First-principles data

gas-phase reaction Ti(C5Me5)(OMe)3 + HF → TiF(OMe)3 + C5Me5H by transition-state theory on ωB97M-V//PBE0-D3(BJ) (remark: not checked against measurements; the barrier from the reactants' complex may be much higher) → log10 of the rate per molecule in s⁻¹ under 100 Pa of the co-reactant (200 °C) -6.3, log10 of the rate per molecule in s⁻¹ under 100 Pa of the co-reactant (300 °C) -4.7, log10 of the rate per molecule in s⁻¹ under 100 Pa of the co-reactant (400 °C) -3.7
gas-phase reaction BiBr3 + H2O → BiBr2(OH) + HBr by transition-state theory on ωB97M-V (remark: not checked against measurements; the saddle lies below the separated products; the barrier from the reactants' complex may be much higher) → log10 of the rate per molecule in s⁻¹ under 100 Pa of the co-reactant (200 °C) -3.3, log10 of the rate per molecule in s⁻¹ under 100 Pa of the co-reactant (300 °C) -2.2, log10 of the rate per molecule in s⁻¹ under 100 Pa of the co-reactant (400 °C) -1.4